Computed values

With r²SCAN, we obtain for Cs3YBiSb (Pbcm) a volume of 52 Å³ per atom.
With r²SCAN, we obtain for Y3BiAl2O9 (P2_1/c) a density of 5.36 g/cm³, an energy above competing phases of 46 meV/atom and a cohesive energy of 6.39 eV/atom.
Calculations on Tl<sub>3</sub>PbZrTe<sub>4</sub>I (C2/c) with HSE yield a calculated band gap of 0.9 eV.
Calculations on ZrTeSe<sub>2</sub> (Pnma) with r2SCAN+rVV10 yield a bulk modulus of 38 GPa.